First-principles data

Calculations on the reaction H* + H* → H2(g) (recombinative desorption) at neighbouring atoms of two dimers in one row (Ge-H and Ge-H) on Si$_{0.75}$Ge$_{0.25}$(001)-(2×1) at the Si in-plane lattice parameter (ε = −1.0%), otherwise clean (in-plane supercell area 2.36 nm²) with transition-state theory on RPBE//r2SCAN+rVV10 (remark: r2SCAN+rVV10 missed its lab check on barriers; one random arrangement of the alloy) yield a log10 of the rate constant of crossing the barrier in s⁻¹ (400 °C) of 4.6, a log10 of the rate constant of crossing the barrier in s⁻¹ (600 °C) of 6.6, a log10 of the rate constant of crossing the barrier in s⁻¹ (800 °C) of 7.9 and a log10 of the rate constant of crossing the barrier in s⁻¹ (1000 °C) of 8.7.

Calculations on the reaction Si-CH3 + HF → Si-F + CH4 of one molecule with one Si-CH3 bond in organosilicate glass (SiCOH) in porous form (methyl:Si = 2:3, cell formula Si$_{27}$C$_{18}$O$_{45}$H$_{54}$) (at one 1.84 Å bond picked for a low transition state, with the attacked Si bonded to O at 1.62, O at 1.62, O at 1.63 and C at 1.84 Å, and the leaving C to H at 1.09, H at 1.09, H at 1.10 and Si at 1.84 Å at angles of 110°, 111° and 111° to the bond, with the molecule beside it, before it reacts) with r2SCAN+rVV10 (remark: the glass is a bond-switching model) yield a distance from the attacked Si to the leaving C of 1.84 Å, a distance from the attacked Si to the molecule's F of 4.13 Å, a distance from the molecule's F to the transferred H of 0.95 Å and a distance from the leaving C to the transferred H of 3.04 Å.

Calculations on an adlayer of CHC on Si-terminated hexagonal MoSi2(10-11) (1.07 nm² cell) with rev-vdW-DF2 (remark: lies above a mixture of thinner and denser layers in rev-vdW-DF2) yield a work function (5.6 per nm²) of 3.97 eV and a mean Bader charge per adsorbate (5.6 per nm²) of -2.02 e.

With r2SCAN, we obtain for Ca2Cu (Pnma) (r2SCAN structure, axes b < a < c) (remark: without dispersion, so weakly bound layers or chains may lie too far apart) a ballistic conductance per area (across the (001) plane) of 0.356 ×10¹⁵ S/m², a ballistic conductance per area (across the (100) plane) of 0.360 ×10¹⁵ S/m², a ballistic conductance per area (across the (010) plane) of 0.384 ×10¹⁵ S/m², a ballistic conductance per area (across the (110) plane) of 0.391 ×10¹⁵ S/m², a ballistic conductance per area (across the (101) plane) of 0.350 ×10¹⁵ S/m² and a ballistic conductance per area (across the (011) plane) of 0.399 ×10¹⁵ S/m².

With ωB97M-V without VV10//ωB97X-D3(BJ), we obtain for gaseous TiCpH3 (name: (cyclopentadienyl)trihydridotitanium) (remark: not checked against measurements) a mean static electronic polarizability of 13.9 Å³.

Calculations on an O atom (bonded to 2 Ga at 1.84 to 1.91 Å and 1 In at 2.16 Å; 3.1 Å into the amorphous InGa3Zn2O8 from the interface) in a stack of a-HfO$_2$ on a-InGa$_3$Zn$_2$O$_8$ with PBEsol ΔSCF on HSE06 geometries (remark: atoms' shifts narrowly missed their lab check; one small model of the interface) yield a core-level O 1s binding-energy shift (relative to the mean line inside the amorphous InGa3Zn2O8) of -0.77 eV, an initial-state part of the O 1s shift (relative to the mean line inside the amorphous InGa3Zn2O8) of -0.84 eV and a final-state (screening) part of the O 1s shift (relative to the mean line inside the amorphous InGa3Zn2O8) of 0.07 eV.

Calculations on gaseous Ir(acac)(cod) (acac: acetylacetonate, cod: 1,5-cyclooctadiene) with ωB97X-D3(BJ) yield a dipole moment of 1.87 D.

Calculations on a neutral B atom on C's site in H-covered 4H-SiC(000$\bar{1}$) (in-plane supercell area 0.98 nm²) with HSE06-D3(BJ)//r2SCAN+rVV10 (remark: r2SCAN+rVV10 missed its lab check) yield a segregation energy from the fifth atomic layer to the top atomic layer (negative if favourable) of -0.36 eV, a segregation energy from the fifth atomic layer to the third atomic layer (negative if favourable) of -0.06 eV and a segregation energy from the fifth atomic layer to the top atomic layer, with that site's H gone to the gas as ½ H2 (negative if favourable) of 0.56 eV.